DFT (PBEsol) gives FeNbPtRu [Pmmm] a DOS near EF (about ±0.4 eV) of 0.864 states/eV per atom, a spin polarization ratio near the Fermi energy of -17.95 % and a maximum local spin moment of 1.814 μB.

v2-sregTM predicts that Mo3Ta3W2 [R-3m] has a DOS near EF (about ±0.4 eV) of 0.565 states/eV per atom.

HSE06 hybrid DFT gives the point defect V(Ba) (q = 0) in BaPPd [P-6m2] (supercell of 24 atoms) (remark: doubtful) a DOS near EF (about ±0.4 eV) of 0.542 states/eV per atom.

DFT-LDA gives CCa2GeNi6 [R-3m] a DOS near EF (about ±0.4 eV) of 0.518 states/eV per atom.

HSE12s gives the point defect Nb(Ti) in MoSi2-type PdTi2 [I4/mmm] (sublattice concentration 1/18) a DOS near EF (about ±0.4 eV) of 0.541 states/eV per atom.

DFT-LDA gives the point defect Pd(Co) in Al5CoTa [P4/mmm] (sublattice concentration 1/4) a DOS near EF (about ±0.4 eV) of 0.499 states/eV per atom.

HISS predicts that CSi6 [R3m] has a DOS near EF (about ±0.4 eV) of 0.011 states/eV per atom.

r2SCAN+SOC predicts that L12 AuCu3 [Pm-3m] has a DOS near EF (about ±0.4 eV) of 0.277 states/eV per atom.

HSE06 hybrid DFT predicts that AuIr2Zn3 [P2/m] has a DOS near EF (about ±0.4 eV) of 0.160 states/eV per atom, an arithmetic mean of the Voigt and Reuss shear moduli of 84.04 GPa, an E_Hill of 219.8 GPa, a ν_VRH of 0.308, an isotropic aggregate VP of 4.465 km/s and a transverse wave speed cT in a polycrystalline solid of 2.352 km/s.

AM05 gives NiRhSi2 [P4mm] a DOS near EF (about ±0.4 eV) of 0.389 states/eV per atom.

WC gives CoHfPt2 [P4/mmm] a DOS near EF (about ±0.4 eV) of 0.615 states/eV per atom, a spin polarization ratio near the Fermi energy of -55.56 % and a maximum local spin moment of 0.828 μB.

rMS-RPBEl gives the point defect V(Sb) (q = 0) (next to 2 B) in B4InSb5 [Cm] (supercell of 30 atoms) a DOS near EF (about ±0.4 eV) of 0.136 states/eV per atom.